Simulation summary

## chalcopyrite AgGaSe₂, (211) facet
DFT-r2SCAN results
surface energy per unit area: 0.45 J/m²

## Cu₂Se₃ [No. 51], (211) facet
DFT-r2SCAN results
surface energy per unit area: 0.34 J/m²

## Sr₂Cd₁₅Sn₂ [No. 166], (011̄1) facet
DFT-r2SCAN results
surface energy per unit area: 0.59 J/m²

## ZrPdGe [No. 62], (112) facet
DFT-r2SCAN results
surface energy per unit area: 1.85 J/m²

## Pd3Pb2Sb [P63/mmc], (21-30) surface
r2SCAN+rVV10 results
surface energy per unit area: 1.07 J/m²

## Mg3Fe8Cd [R3m], (01-15) surface
DFT-r2SCAN results
surface energy per unit area: 1.63 J/m²

## Sr₂Ga₂TaSbO₁₀ [No. 13], (112̄) facet
DFT-r2SCAN results
surface energy per unit area: 1.33 J/m²

## post-perovskite NaIrO₃, (010) facet
DFT-r2SCAN results
surface energy per unit area: 0.74 J/m²

## SnS₂O₆F₂ [No. 14], (101̄) facet
r2SCAN+rVV10 results
surface energy per unit area: 0.26 J/m²

## V4C3 [Cmmm], (010) surface
DFT-r2SCAN results
surface energy per unit area: 2.23 J/m²

## Pd4Au5 [I4/mmm], (301) surface
DFT-r2SCAN results
surface energy per unit area: 1.21 J/m²

## NbNiSi [No. 62], (112) facet, no spin
DFT-r2SCAN results
surface energy per unit area: 2.46 J/m²